First-principles data

When a free pair of neutral scandium and antimony atoms (in the lowest electronic state located) is calculated with scalar-relativistic r²SCAN, the highest occupied orbital eigenvalue εH at 0.25 Å is -2.84 eV, the highest occupied orbital eigenvalue εH at 0.3 Å is -4.57 eV, the highest occupied orbital eigenvalue εH at 0.35 Å is -4.61 eV, the highest occupied orbital eigenvalue εH at 0.4 Å is -4.55 eV, the highest occupied orbital eigenvalue εH at 0.45 Å is -4.43 eV and the highest occupied orbital eigenvalue εH at 0.5 Å is -3.72 eV.

We ran scalar-relativistic r²SCAN on a free pair of neutral antimony and thallium atoms (in the lowest electronic state located) and found that its highest occupied orbital eigenvalue εH at 0.4 Å is -4.22 eV, its highest occupied orbital eigenvalue εH at 0.45 Å is -3.43 eV, its highest occupied orbital eigenvalue εH at 0.5 Å is -3.08 eV, its highest occupied orbital eigenvalue εH at 0.6 Å is -3.92 eV, its highest occupied orbital eigenvalue εH at 0.7 Å is -2.63 eV and its highest occupied orbital eigenvalue εH at 0.8 Å is -1.59 eV.